First-principles data

O2 Pb1 Se1 Zr1 [No. 123], under 2.5 GPa pressure / HSE06@PBE / computed Eg (direct) 1.410 eV
Ge1 O8 Si3 [No. 12], (100) in-plane biaxial strain of -0.5% / HSE06@PBE / computed Eg (direct) 6.021 eV
Ga1 In2 N5 Sc2 [No. 160], (0001) in-plane biaxial strain of +1% / DFT-PBEsol / computed Eg (direct) 1.457 eV
In2PAs [P-4m2], at 1 GPa / DFT (LDA) (remark: doubtful: the gap is so narrow that the bands may be crossed or inverted) / computed Eg (direct) 0.024 eV
Li8 O1 S3 [No. 221] / DFT-PBEsol / computed Eg (direct) 2.905 eV
Cl6 Te1 Tl2 [No. 225], ε_[001] = -2%, uniaxial / GW (G₀W₀@PBE) / computed Eg (direct) 3.627 eV
ZnCdTe2 [P3m1] / optB88-vdW / computed Eg (direct) 0.535 eV
In3YAl2N6 [Cm] / DFT-PBE / computed Eg (direct) 0.962 eV
Hf1 O8 Ti1 Zr2 [No. 6], ε_[001] = +1%, uniaxial / hybrid DFT (HSE06) / computed Eg (direct) 5.230 eV
Mo3 Se8 W1 [No. 187], (0001) in-plane biaxial strain of +0.5% / DFT (r2SCAN) / computed Eg (direct) 1.354 eV
trigonal Te [No. 152], (0001) in-plane biaxial strain of +1.2% / WC (remark: doubtful: the gap is so narrow that the bands may be crossed or inverted) / computed Eg (direct) 0.068 eV [lab value: unstrained Te (P3121): band gap 0.34 eV (298 K)]
O6 Sn1 Sr2 Ti1 [No. 123] / hybrid DFT (HSE06) / computed Eg (direct) 3.844 eV
N4 Nb1 O4 Ta3 [No. 8] / DFT-PBEsol / computed Eg (direct) 2.199 eV
In4 N5 Y1 [No. 139], in the YSc₄N₅ lattice / DFT (LDA) / computed Eg (direct) 0.588 eV
O4 Sn1 W1 [No. 52], (010) in-plane biaxial strain of -2.4% / HSE06@PBE / computed Eg (direct) 1.768 eV [lab value: unstrained O4 Sn1 W1 (β, P213): band gap 2.7 eV (approximate)]
Te2 W1, two-dimensional (2D) nanosheet / GLLB-SC / computed Eg (direct) 1.462 eV